DFT results

Ba₂CaPbF₈ (P4/mmm) by DFT-r2SCAN (remark: without LO-TO splitting) => highest zone-center phonon 347 cm-1
Sc₃C₂Cl (P3̄m1) by DFT-r2SCAN => formation energy -1.20 eV/atom
chalcopyrite ZnSiAs₂ (I4̄2d) by DD-RSH-CAM with spin-orbit coupling => calculated excess of the least direct gap over the band gap by DD-RSH-CAM 0.00 eV
Zr2TcCd (P4/mmm) by DFT-r2SCAN => volume 19.8 Å³/atom
HfS₂ (I4₁/amd) by DFT-r2SCAN => Fröhlich coupling α of the electrons 1.00, binding of the electrons' large polaron 37.2 meV, Fröhlich coupling α of the holes 1.71, binding of the holes' large polaron 64.6 meV, mean energy of the longitudinal polar phonons 37 meV, electronic permittivity behind the polarons 8.25
Cu₂TeS₃ (Cc) by r2SCAN+rVV10 (remark: without LO-TO splitting) => highest zone-center phonon 344 cm-1
YSc2I4Br2 (P-3m1) by r2SCAN+rVV10 (remark: the magnetic order is undecided) => magnetic moment 0.11 μB/atom
CuSe (P4/nmm) by r2SCAN+rVV10 => width of the clear window above the lowest plasmon 0.04 eV, width of the hyperbolic range of photon energy 0.00 eV, chroma C* 51, lightness L* 69, redness a* 41, yellowness b* 30
Li₂PdSb (F4̄3m) by isotropic Eliashberg theory in PBEsol => superconducting temperature by isotropic Eliashberg theory 0.3 K
Mg₂Ti₄C₃O₃ (C2/m) by DFT-r2SCAN => formation energy -1.98 eV/atom
LaInBi₂ (Cmcm) by DFT-PBEsol => resistivity at 300 K of a square wire 8 nm wide 50.0 μΩ cm
ErPt₂B₂C (I4/mmm) by DFT-r2SCAN => density 12.87 g/cm³, energy above competing phases 92 meV/atom, states at Fermi level 0.37 per eV per atom
Rb₄HgAs₂ (R3̄m) by DFT-r2SCAN => calculated Kane energy of the transition across the least direct gap 0.00 eV
Ge₂TeI₂ (R3̄m) by HSE06+D3 => formation energy -0.20 eV/atom
BaYCuSe₃ (Cmcm) by r2SCAN+rVV10 => volume 25.5 Å³/atom
BaCa(CO₃)₂ (R3̄) by DFT-PBEsol => density 3.52 g/cm³ [lab value: BaCa(CO3)2 (barytocalcite, P21/m): density 3.65 g/cm³]